Calculated properties

BiNaS2 (space group Fdd2)
functional: r2SCAN+rVV10
enthalpy of formation: -0.88 eV atom⁻¹

Mg6SbPN2 (space group P4/mmm)
functional: r²SCAN
enthalpy of formation: -0.81 eV atom⁻¹

Ac2GaKSe5 (space group I4/mcm)
functional: HSE06
enthalpy of formation: -1.71 eV atom⁻¹

quadruple perovskite Cu3O12SrTi4
functional: HSE06
enthalpy of formation: -2.46 eV atom⁻¹

SbO(SO4)F (space group P21/c)
functional: r2SCAN+rVV10
enthalpy of formation: -1.53 eV atom⁻¹

SrCa3Se4 (space group Pm-3m)
functional: r2SCAN+rVV10
enthalpy of formation: -2.33 eV atom⁻¹

CsN9Y3Zr5 (space group P3m1)
functional: r2SCAN+rVV10
enthalpy of formation: -1.87 eV atom⁻¹

C6Cl6NaSc7Ta2 (space group C2/m)
functional: r²SCAN
enthalpy of formation: -1.53 eV atom⁻¹